crystal, symmetry, case, method, cleaving energy [J/m2]
Sn₂S₂SeTe, "Pm, monoclinic", "two-dimensional crystal, 2 ML", rev-vdW-DF2, 0.31
Hf₂Zr₂S₅Te₃, "Pm, monoclinic", "two-dimensional crystal, 2 ML", r2SCAN+D3(BJ)-ATM, 0.26
Sb2OSSe, C2/m, "sheet, 1 layer", r2SCAN+D3(BJ)-ATM, 0.36
InSb₃S₆, "P2₁/m, monoclinic", "two-dimensional crystal, 1L", rVV10, 0.44
Ni₅SnSe₂, "I4/mmm, tetragonal", "two-dimensional crystal, 1L", rVV10, 0.56
MoReS₃Te, "Pmn2₁, orthorhombic", "two-dimensional crystal, 2 ML", r2SCAN+D3(BJ)-ATM, 0.37
Sn₂WMo₂S₁₀, "Cm, monoclinic", "two-dimensional crystal, 2 ML", HSE06+D3, 0.31
Nb2Sn3S10, C2/m, "sheet, 1 layer", PET-MAD-S 1.6+D3(BJ) (machine-learned potential), 0.35
TlCdFBr₂, "P2₁/m, monoclinic", "two-dimensional crystal, 2 ML", r2SCAN+rVV10, 0.21
InGaSe₂, "Pmma, orthorhombic", "two-dimensional crystal, 2 ML", HSE06+D3, 0.19
16H polytype of CdI₂, "P6₃mc, hexagonal", "two-dimensional crystal, 1L", HSE06+D3, 0.13
HfVS₂Se₂, "Pm, monoclinic", "two-dimensional crystal, 1L", r2SCAN+D3(BJ), 0.39
CaPS3, C2/m, "sheet, 2 layers", r2SCAN+D3(BJ), 0.24
SnS2, R-3m, "sheet, 1 layer", HSE06+D3, 0.21
Hf₃ZrS₈, "R3̄m, rhombohedral", "two-dimensional crystal, 1L", r2SCAN+D3(BJ), 0.30
TiSTe, R-3m, "sheet, 1 layer", rVV10, 0.39
PtSe₂, "R3̄m, rhombohedral", "two-dimensional crystal, 3 ML", HSE06+D3, 0.31
Zr₃TaSe₈, "R3̄m, rhombohedral", "two-dimensional crystal, 1L", r2SCAN+D3(BJ), 0.34
HfTiS4, C2/m, "sheet, 1 layer", r2SCAN+rVV10, 0.31
W₂S₃Te, "C2/m, monoclinic", "two-dimensional crystal, 3 ML", PET-MAD-S 1.6+D3(BJ) (machine-learned potential), 0.48
ZrSnSe₄, "Pmn2₁, orthorhombic", "two-dimensional crystal, 2 ML", optB88-vdW, 0.37
USbAsO6, Cm, "sheet, 2 layers", SevenNet-l3i5+D3(BJ) (machine-learned potential), 0.70
Hf₃TiS₄Se₄, "Pm, monoclinic", "two-dimensional crystal, 2 ML", r2SCAN+D3(BJ), 0.37
MoO₂Cl₂, "Cc, monoclinic", "two-dimensional crystal, 2 ML", rVV10, 0.23